clean (001)-oriented monoclinic HfO$_2$ surface, C atom (bonded to 3 H and Si; one of 3 alike) of intact adsorbed SiMe4, adsorption density 0.95 nm⁻²; r2SCAN ΔSCF on r2SCAN+rVV10 geometries (remark: not checked against measurements; the surface is metastable, as it has a lower form); core-level C 1s binding-energy shift (relative to C bonded to 3 H and Si in gaseous SiMe4): -0.07 eV; initial-state part of the C 1s shift (relative to C bonded to 3 H and Si in gaseous SiMe4): 0.76 eV; final-state (screening) part of the C 1s shift (relative to C bonded to 3 H and Si in gaseous SiMe4): -0.83 eV
dried amorphous SiO2, with strained, exposed Si and 1.4 free OH per nm², C atom (in C5HF6O2; bonded to O and 2 C; one of 2 alike) of reacted hexafluoroacetylacetone (enol) (split into C5HF6O2 (on Si) and H (on O)), coverage 0.69 per nm²; PBEsol ΔSCF on r2SCAN+rVV10 geometries (remark: not checked against measurements; one small patch, and a learned potential made the glass; the surface is metastable, as it has a lower form; other products may be lower); core-level C 1s binding-energy shift (relative to C bonded to O and 2 C in gaseous Hhfac, a mean over 2 such atoms): -0.66 eV
alpha-Al2O3 (R-3c), C on O's site next to Hf on Al's site, charge -1, atom: C with 3 Al at 1.85 to 1.94 Å and 1 Hf at 1.97 Å, part of the defect; r2SCAN ΔSCF (remark: such values missed their lab check; less sure, as charge may have moved towards the hole); core-level C 1s binding-energy shift (relative to C on Al's site at charge +1): -13.04 eV; final-state (screening) part of the C 1s shift (relative to C on Al's site at charge +1): -0.84 eV